Computed values

r2SCAN+rVV10 gives Mn on Al's site in In3AlAs4 (P-43m) (an ordered alloy) a Q_Bader(Mn), q = 0 of 0.95 e and a Q_Bader(Mn), q = -1 of 0.95 e. r²SCAN gives Mn_i in tetragonal BaTiO3 (remark: the perfect host is probably unstable at 0 K) a Q_Bader(Mn), q = +3 of 1.61 e and a Q_Bader(Mn), q = +2 of 1.28 e.